{"compound": "monoclinic BiBa2SbO6(010) surface", "system": "6.0 Å thick", "method": "PBEsol", "CBM depth below vacuum [eV]": 3.0}
{"compound": "NiSrH6(11-20) surface", "space_group": "No. 166", "system": "4.7 Å thick", "method": "r2SCAN", "CBM depth below vacuum [eV]": 2.8}
{"compound": "NbMo2Se6", "system": "neutral Nb-on-Mo antisite (site 2 of 2) in a sheet, 27-atom cell", "method": "HSE06+SOC", "remark": "doubtful", "CBM depth below vacuum [eV]": 5.2}
{"compound": "RuNiLaBaO6(100) surface", "space_group": "No. 82", "system": "5.5 Å thick", "method": "HSE06", "remark": "doubtful: the run may have ended in a false, metastable or unconverged electronic or spin state", "CBM depth below vacuum [eV]": 3.6}
{"compound": "Al3GaP2As2(11-20) surface", "space_group": "No. 156", "system": "9.8 Å thick", "method": "HISS", "CBM depth below vacuum [eV]": 3.7}
{"compound": "CaSr2BN3(110) surface", "space_group": "No. 123", "system": "13.0 Å thick", "method": "HISS", "CBM depth below vacuum [eV]": 1.2}
{"compound": "In2GaTeSe2", "system": "sheet", "method": "r2SCAN", "remark": "doubtful", "CBM depth below vacuum [eV]": 4.0}
{"compound": "K2NiF4-type dicalcium silicate(100) surface", "system": "8.9 Å thick", "method": "LDA", "CBM depth below vacuum [eV]": 1.3}
{"compound": "zinc diarsenide(001) surface", "space_group": "No. 96", "system": "9.7 Å thick", "method": "HISS", "CBM depth below vacuum [eV]": 3.3}
{"compound": "CdHg3ZnTe5", "space_group": "Imm2", "system": "(100) surface, 4.5 Å film", "method": "HLE16", "CBM depth below vacuum [eV]": 4.6}
{"compound": "AlInPSb(010) surface", "space_group": "No. 9", "system": "12.7 Å thick", "method": "r2SCAN", "CBM depth below vacuum [eV]": 3.9}
{"compound": "ReLaK2N4(100) surface", "space_group": "No. 82", "system": "6.1 Å thick", "method": "r2SCAN+SOC", "CBM depth below vacuum [eV]": 0.4}
{"compound": "RhLaAsF(101) surface", "space_group": "No. 129", "system": "3.6 Å thick", "method": "HSE06", "CBM depth below vacuum [eV]": 3.5}
{"compound": "GaMgAs(100) surface", "space_group": "No. 5", "system": "3.7 Å thick", "method": "r2SCAN", "CBM depth below vacuum [eV]": 4.3}
{"compound": "CdGeBr4", "space_group": "No. 12", "system": "2D sheet, thickness 1 layer", "method": "HSE12s", "CBM depth below vacuum [eV]": 3.5}
{"compound": "monoclinic wolframite-type copper tungstate(001) surface", "space_group": "No. 13", "system": "5.0 Å thick", "method": "HSE06", "remark": "not the ground state", "CBM depth below vacuum [eV]": 5.5}